[PBE0-D4//rev-vdW-DF2] solid Sn(tBu)2(C5H4NSe)2 (C5H4NSe has SMILES [Se-]c1ccccn1), molecular crystal, space group C2, 1 formula unit per primitive cell (remark: the same calculation in rev-vdW-DF2 missed its lab check on differences between like compounds): sublimation energy excluding zero-point and thermal contributions = 138.4 kJ mol⁻¹, solid-to-gas enthalpy change at 298 K = 135.2 kJ mol⁻¹, D4 dispersion contribution to the static sublimation energy = 146.8 kJ mol⁻¹
[r²SCAN-D4//rev-vdW-DF2] solid Zn(C8H16NS2)2 (C8H16NS2 has SMILES CCCN(C(=S)[S-])C(C)CC), type: molecular crystal, space group: P21/c, Z (primitive): 4, model: ordered (actual crystal disordered) (remark: the same calculation in rev-vdW-DF2 missed its lab check on differences between like compounds): sublimation energy excluding zero-point and thermal contributions = 156.6 kJ mol⁻¹, solid-to-gas enthalpy change at 298 K = 153.0 kJ mol⁻¹, D4 dispersion contribution to the static sublimation energy = 99.4 kJ mol⁻¹
[PBE0-D4//rev-vdW-DF2] sublimation In2(NMe2)4(Me)2(s) → In2(NMe2)4(Me)2(g), ordered model of a disordered molecular solid, space group P21/c, 4 formula units in the primitive cell, assumed isostructural with the gallium analog (remark: the same calculation in rev-vdW-DF2 missed its lab check on differences between like compounds; the real compound may be bridged, and far less volatile): sublimation energy excluding zero-point and thermal contributions = 99.5 kJ mol⁻¹, ΔH_subl at 298 K (est., static energy less 2RT) = 94.5 kJ mol⁻¹, D4 dispersion contribution to the static sublimation energy = 112.0 kJ mol⁻¹
[PBE0-D4//rev-vdW-DF2] sublimation 1/2 Al2(C7H16NO2)2(Me)4(s) → AlC9H22NO2(g) (C7H16NO2 has SMILES COCCNCC(C)(C)[O-]), P-1 phase, molecular solid, 2 formula units in each primitive cell (remark: the same calculation in rev-vdW-DF2 missed its lab check on differences between like compounds): sublimation energy excluding zero-point and thermal contributions = 125.7 kJ mol⁻¹, ΔH_subl at 298 K (est., static energy less 2RT) = 120.8 kJ mol⁻¹
[rev-vdW-DF2] formation of one gas-phase V2F6O2 molecule from 2 formula units of solid VOF3, layered crystal, P21/c, 4 formula units in the primitive cell (remark: this method missed its lab check on differences between like compounds; the volume may be wrong, to judge by measurements; this functional's sublimation energies depend on the pseudopotentials): sublimation energy excluding zero-point and thermal contributions = 80.3 kJ mol⁻¹, solid-to-gas enthalpy change at 298 K = 75.9 kJ mol⁻¹
[rev-vdW-DF2] solid Ga(C9H19N)(C3HF6O)3 (C9H19N has SMILES CC1(C)CCCC(C)(C)N1, C3HF6O has SMILES [O-]C(C(F)(F)F)C(F)(F)F), hypothetical P21/c molecular crystal with 4 formula units in the primitive cell, packing taken from the In analog (remark: this method missed its lab check on differences between like compounds; this functional's sublimation energies depend on the pseudopotentials): sublimation energy excluding zero-point and thermal contributions = 135.9 kJ mol⁻¹, ΔH_subl at 298 K (est., static energy less 2RT) = 130.9 kJ mol⁻¹, crystal dissociation energy into unrelaxed monomers = 141.8 kJ mol⁻¹, energy change upon gas-phase geometry optimization of a molecule extracted from the crystal = -5.9 kJ mol⁻¹
[r²SCAN+rVV10//rev-vdW-DF2] solid Ru(C6H4F3S)(C5H5), molecular crystal, space group P-1, 2 formula units per primitive cell (remark: the same calculation in rev-vdW-DF2 missed its lab check on differences between like compounds): sublimation energy excluding zero-point and thermal contributions = 103.6 kJ mol⁻¹, solid-to-gas enthalpy change at 298 K = 97.9 kJ mol⁻¹
[r²SCAN+rVV10//rev-vdW-DF2] BF3 as a crystalline solid, P-1 phase, molecular solid, 8 formula units in each primitive cell (remark: the same calculation in rev-vdW-DF2 missed its lab check on differences between like compounds): sublimation energy excluding zero-point and thermal contributions = 37.1 kJ mol⁻¹, solid-to-gas enthalpy change at 298 K = 32.4 kJ mol⁻¹
[r²SCAN-D4//rev-vdW-DF2] sublimation 1/2 Cu2(C10H21N2O)2(s) → CuC10H21N2O(g) (C10H21N2O has SMILES CC(C)N=C([N-]C(C)C)OC(C)C), type: molecular crystal, space group: P21/c, Z (primitive): 4, model: ordered (actual crystal disordered) (remark: the same calculation in rev-vdW-DF2 missed its lab check on differences between like compounds): sublimation energy excluding zero-point and thermal contributions = 313.6 kJ mol⁻¹, ΔH_subl at 298 K (est., static energy less 2RT) = 308.7 kJ mol⁻¹
[r²SCAN-D4//rev-vdW-DF2] sublimation 1/8 Li8(OtBu)8(s) → LiC4H9O(g), molecular solid, space group: I-4, formula units per primitive cell: 1 (remark: the same calculation in rev-vdW-DF2 missed its lab check on differences between like compounds; the crystal's structure is less sure, from a coarse mesh): sublimation energy excluding zero-point and thermal contributions = 218.1 kJ mol⁻¹, solid-to-gas enthalpy change at 298 K = 213.2 kJ mol⁻¹
[rev-vdW-DF2] solid Mo(C9H14Si)2 (C9H14Si has SMILES C[Si](C)(C)c1ccccc1), molecular crystal, space group P212121, 4 formula units per primitive cell, hypothetical packing copied from the Cr analogue (remark: this method missed its lab check on differences between like compounds; this functional's sublimation energies depend on the pseudopotentials): sublimation energy excluding zero-point and thermal contributions = 127.5 kJ mol⁻¹, ΔH_subl at 298 K (est., static energy less 2RT) = 122.5 kJ mol⁻¹, crystal dissociation energy into unrelaxed monomers = 132.5 kJ mol⁻¹, energy change upon gas-phase geometry optimization of a molecule extracted from the crystal = -5.0 kJ mol⁻¹
[rev-vdW-DF2] solid Co(C12H13)2 (C12H13 has SMILES Cc1cc2c(C)ccc(C)[c-]2c1), molecular solid, space group: P-1, formula units per primitive cell: 1 (remark: this method missed its lab check on differences between like compounds; this functional's sublimation energies depend on the pseudopotentials): sublimation energy excluding zero-point and thermal contributions = 126.6 kJ mol⁻¹, ΔH_subl at 298 K (est., static energy less 2RT) = 121.6 kJ mol⁻¹, crystal dissociation energy into unrelaxed monomers = 127.9 kJ mol⁻¹, energy change upon gas-phase geometry optimization of a molecule extracted from the crystal = -1.3 kJ mol⁻¹